Computed values

Task: estimate the DFT (r2SCAN) result for a (0001) slab of zirconium indium carbide (Zr₅In₂C₃) (space group R3̄m).
Answer: specific surface energy 1.70 J/m2

Q: What does Boltzmann equation in r2SCAN, with Al's mass set to 69.7 give for AlGeO₃ (space group P3̄1m) (temperature: 300, mass of: Al, mass: 69.7)?
A: The average lattice thermal conductivity at 300 K (BTE, r2SCAN) with the atomic mass of one element changed is 40.25 W/(m·K), the phonon thermal conductivity κ_ph in the highest-κ direction at 300 K, from the Boltzmann equation with r2SCAN and a modified mass for one element is 47.36 W/(m·K), the κ_lat along the lowest-conductivity axis (T = 300 K, BTE, r²SCAN, mass of one atomic species changed) is 26.03 W/(m·K), the ratio of maximum to minimum directional lattice thermal conductivity at 300 K from the Boltzmann transport equation with r2SCAN and an altered atomic mass for one element is 1.82, the direction-averaged κ_L at 300 K without isotope scattering (r2SCAN phonon BTE, modified atomic mass for one element) is 41.01 W/(m·K) and the average phonon linewidth-to-frequency ratio at 300 K from the r2SCAN Boltzmann transport equation with the mass of one element modified is 0.80 %.

Task: estimate the DFT (r2SCAN) result for palladium zinc selenide (Pd₅ZnSe) (space group P4/mmm).
Answer: E_form -0.34 eV/atom

Task: estimate the DFT (r2SCAN) result for a (101) slab of calcium copper phosphide (CaCu₄P₃) (space group P4/mmm).
Answer: specific surface energy 0.83 J/m2

Task: estimate the DFT (r2SCAN) result for a (001) slab of Fe₄Ni₁₅Al intermetallic (space group P4/mmm).
Answer: specific surface energy 2.42 J/m2

Task: estimate the Boltzmann equation in r2SCAN result for Al₁₁O₁₅N (space group P1).
Answer: r2SCAN BTE coherent share of κ_lat at 300 K 2.63 %, ratio of κ_L in the most conductive direction to that in the least conductive at 300 K (Boltzmann transport, r²SCAN) 1.16, κ_lat along the lowest-conductivity axis (T = 300 K, BTE, r²SCAN) 26.07 W/(m·K), mean relative spectral width of the phonon modes at 300 K from Boltzmann transport theory at the r²SCAN level 0.72 % and average lattice thermal conductivity at 300 K (r2SCAN) 28.5 W/(m·K)

Q: What does DFT (r2SCAN) give for manganese oxide (Mn₄O₇) (space group P1̄)?
A: The magnetization M is 0.00 Bohr magnetons per atom.

Task: estimate the DFT (r2SCAN) result for rubidium lanthanum fluoride (Rb₃LaF₆) (space group P2₁/c).
Answer: E_form -3.51 eV/atom